AlAgSSe (R3m) by MACE-MPA-0 (machine-learned potential) => shear modulus (Hill average) 10.36 GPa, Young's modulus (Hill average) 28.89 GPa, elastic constant C11 61.47 GPa, elastic constant C12 35.34 GPa, elastic constant C13 37.51 GPa, elastic constant C33 69.64 GPa
FeLa$_{2}$NaO$_{6}$ (R-3) by PBEsol => lattice constant a 5.676 Å, lattice constant c 13.01 Å, density 6.210 g/cm³, mean distance to the nearest neighbour 1.987 Å, shortest distance from Na to its first shell of neighbours 2.200 Å, longest distance from Na to its first shell of neighbours 2.200 Å
TiWCu6 (Pmm2) by r²SCAN => formation energy 0.15 eV/atom
PtSnS$_{4}$ (P-3m1) by PET-OMAD-S+D3(BJ) (machine-learned potential) (remark: doubtful: it relaxed to a cell whose proportions differ from the given one's by over 8%) => elastic constant C44 29.17 GPa, Poisson's ratio (Hill average) 0.274
Sn2GeAs4 (P21/m) by r²SCAN => density 4.711 g/cm³, mean distance to the nearest neighbour 2.539 Å, lattice constant a 10.77 Å, lattice constant b 4.185 Å, lattice constant c 10.86 Å, β of the conventional cell 118.5 °
W$_{2}$CoGe$_{3}$Si$_{3}$ (I4mm) by r²SCAN => formation energy 0.03 eV/atom
Nb$_{3}$Si$_{4}$As$_{2}$ (C222) by PET-OMat-S (machine-learned potential) => formation energy -0.42 eV/atom
ZrS (P4/nmm), biaxially strained by +2% in the (100) plane by PET-MAD-S 1.6 (machine-learned potential) => energy relative to the unstrained cell 6.349 meV/atom, mean in-plane stress, positive in tension 2.457 GPa
L11 CuPt (R-3m), biaxially strained by -1% in the (0001) plane by PBE => volume 14.0 Å³/atom
Cd$_{3}$SSe$_{2}$ (R3), biaxially strained by +1% in the (0001) plane by PBE+D3(BJ) => calculated smallest direct gap 0.721 eV
CuNi$_{6}$Co (P4/mmm), uniaxial strain ∥ [001]: -0.8% by optB88-vdW => net magnetic moment 0.61 μB/atom
CuGaAl (Fmmm), -1.5% biaxial strain in the (001) plane by PBEsol => volume 14.4 Å³/atom